{"compound": "tetragonal Au2Ti", "space_group": "I4/mmm", "system": "Nb substituting for Ti (Nb(Ti)), 1/9 substitution", "method": "r²SCAN", "remark": "doubtful: it includes the strain energy of another functional's geometry", "substitution energy [eV]": 1.21}
{"compound": "ruthenium metal(10-10) surface", "system": "thickness t = 11.7 Å", "method": "PBE+rVV10L", "density of states within about 0.2 eV of the Fermi level [states/eV per atom]": 1.151}
{"compound": "Na3BP2", "space_group": "P21/c", "method": "optB88-vdW", "remark": "doubtful: it includes the strain energy of another functional's geometry", "formation energy [eV/atom]": -0.43}
{"compound": "rhombohedral AlInSc2O6", "space_group": "R3", "system": "Cd substituting for Al (Cd(Al)), 1/4 substitution", "method": "HSE", "computed widest gap near the Fermi level [eV]": 4.417, "computed gap between filled and empty levels [eV]": 0.000, "net spin moment of the cell [μB]": 1, "largest spin moment on one atom [μB]": 0.142}
{"compound": "orthorhombic PdCo(1 0 0) surface", "space_group": "Pmmn", "system": "thickness t = 7.9 Å", "method": "MEAM (force field)", "surface energy [J/m2]": 2.03}
{"compound": "3R-Nb2CS2", "system": "sheet, 3 ML", "method": "GGA-PBEsol", "density of states within about 0.2 eV of the Fermi level [states/eV per atom]": 0.298}
{"compound": "rhombohedral Ca2SeTe(11-20) surface", "space_group": "R-3m", "system": "thickness t = 4.4 Å", "method": "GGA-PBE", "computed smallest direct gap [eV]": 2.409}
{"compound": "trigonal Li2NaH3", "space_group": "P-3m1", "method": "GGA-PBEsol", "lattice constant a [Å]": 3.028, "lattice constant c [Å]": 7.432, "density [g/cm³]": 1.122, "mean distance to the nearest neighbour [Å]": 2.113, "shortest distance between two atoms [Å]": 2.079}
{"compound": "trigonal Ga2NAs", "space_group": "P3m1", "system": "Ge substituting for As (Ge(As)) (site 1 of 4), 25% Ge doping", "method": "r²SCAN", "density of states within about 0.4 eV of the Fermi level [states/eV per atom]": 0.129}
{"compound": "Heusler AlRu2Ta(1 1 0) surface", "space_group": "Fm-3m", "system": "thickness t = 4.3 Å", "method": "GGA-PBEsol", "work function [eV]": 4.77}
{"compound": "ZrMoSi", "space_group": "Fmmm", "system": "(110) surface, 8.8 Å film", "method": "GGA-PBE", "surface energy [J/m2]": 2.22}
{"compound": "orthorhombic ZnGaAlO4", "space_group": "Imma", "method": "r²SCAN+D4", "computed band gap [eV]": 3.99}
{"compound": "CdZnP2S6", "space_group": "C2", "method": "PBE0@PBE", "computed widest gap near the Fermi level [eV]": 3.780, "computed gap between filled and empty levels [eV]": 3.780}
{"compound": "Li3As", "space_group": "P6/mmm", "system": "(11-20) surface, 11.3 Å film", "method": "HSE06@PBE", "computed band gap [eV]": 1.43}
{"compound": "SnSi5", "space_group": "P3m1", "system": "(11-20) surface, 4.0 Å film, hydrogen-capped", "method": "revPBE", "electron affinity [eV]": 2.85}
{"compound": "monoclinic Ga5P2As2Sb", "space_group": "Cm", "method": "PET-MAD-S 1.6 (machine-learned potential)", "formation energy [eV/atom]": -0.40}